Compound & Space group & Case & Functional & Remark & Result \\
\hline
SrPdIn4 & P2_1/m, No. 11 & yttrium dopant on a strontium site, 1 in 4 & HSE06 & - & substitutional energy -0.21 eV \\
silver astatide (AgAt) & F-43m, No. 216 & (110) surface, 14.1 Å film & optB86b-vdW & doubtful: the cells may differ in a second way, such as a distortion that only some of them made, so their differences needn't come from the stated change & theoretical E_g (direct) 0.878 eV \\
(010) TiVO4 surface & P2_1/m, No. 11 & 7.3 Å film & HSE06 & - & average nearest-neighbor distance 1.733 angstrom; extent of the slab's atomic coordinates along the surface normal 6.240 angstrom; shortest interatomic contact 1.634 angstrom \\
(110) La3IrPt surface & C2/m, No. 12 & 8.2 Å film & HSE06 & - & electronic density of states near the Fermi level (within about 0.2 eV) 0.686 states/eV per atom \\
cesium arsenide (Cs3As) & P6_3cm, No. 185 & neutral cesium monovacancy (next to 3 As and 9 Cs), 24-atom cell, Cs-rich & GGA-PBEsol & - & ΔE_f 0.91 eV \\
LaInZnTe3 & Cmcm, No. 63 & aluminum dopant on a zinc site, 1 in 6 & HSE06 & - & theoretical largest gap near E_F 1.503 eV; theoretical ε(lowest unoccupied) − ε(highest occupied) 0.000 eV \\
Hf6ZnSn2 & P-62m & (10-10) surface, 13.2 Å film & r²SCAN+SOC & - & electron work function 4.07 eV \\
(001) LaAlGe2 surface & Cmcm, No. 63 & 4.7 Å film & r²SCAN & - & surface energy γ 0.56 J/m² \\
Cu2CdSiS2Se2 & C2, No. 5 & antimony dopant on a cadmium site, 1 in 4 & r²SCAN & - & substitutional energy 2.68 eV \\
CrIn2Se4 & Imma, No. 74 & - & BEEF-vdW & - & electronic density of states near the Fermi level (within about 0.4 eV) 0.308 states/eV per atom; spin polarisation near the Fermi level 1.60 %; highest spin moment of any atom 3.154 Bohr magnetons \\
ordered SnZnTe0.75Se1.25 & Cmm2, No. 35 & - & rev-vdW-DF2 & doubtful: the cell and its end members may not have kept one structure & excess enthalpy over a mechanical mixture of Pmn21 SnZnSe2 and Pmn21 SnZnTe2 20.11 meV/atom \\
Nb5Ru6Pt & Immm, No. 71 & - & HSE06 & - & electronic density of states near the Fermi level (within about 0.4 eV) 0.440 states/eV per atom \\